Computed values

DD-RSH-CAM predicts that Nb-site As in B-niobium pentoxide has a d_NN(As–O) at q = +2 of 1.65 Å and an As displacement from the ideal lattice site, charge state +2 of 0.85 Å. DD-RSH-CAM gives O-site As in ordered Hf0.5Zr0.5O2 (space group No. 2) (ordered alloy, host site 2i (neighbors: 1 × Hf, 2 × Zr, 1 × O, ⟨d⟩ = 2.20 Å)) a d_NN(As–O) at q = +7 of 1.74 Å, an As displacement from the ideal lattice site, charge state +7 of 2.61 Å and an As displacement from the ideal lattice site, charge state +3 of 1.87 Å. DD-RSH-CAM predicts that O-site As in ordered inverse spinel zinc orthostannate (space group No. 91) (Wyckoff site 8d, coordinated by 3 Zn and 1 Sn at an average distance of 2.04 Å) has a d_NN(As–O) at q = +1 of 1.93 Å, an As displacement from the ideal lattice site, charge state +1 of 0.66 Å, a d_NN(As–Zn) at q = 0 of 2.33 Å, an As displacement from the ideal lattice site, charge state 0 of 0.40 Å, a d_NN(As–Zn) at q = -1 of 2.28 Å and an As displacement from the ideal lattice site, charge state -1 of 0.36 Å.